{"formula": "half-monolayer (2×1) phase of O in triply coordinated sites on Mo(110)", "case": "surface Mo atom (bonded to 2 O and 10 Mo, and to O of the adsorbate; 1.1 Å below the adsorbate-free surface's top heavy atom) beside intact adsorbed BuOH, coverage 0.89 per nm²", "xc": "r²SCAN ΔSCF on r²SCAN+rVV10 geometries", "remark": "its lab check passed, but had no case like this", "core-level Mo 3d5/2 binding energy (from the Fermi level, calibrated to one measured line) [eV]": 228.35, "core-level Mo 3d5/2 binding-energy shift (relative to the substrate's own line) [eV]": 0.46, "initial-state part of the Mo 3d5/2 shift (relative to the substrate's own line) [eV]": 0.53, "final-state (screening) part of the Mo 3d5/2 shift (relative to the substrate's own line) [eV]": -0.07}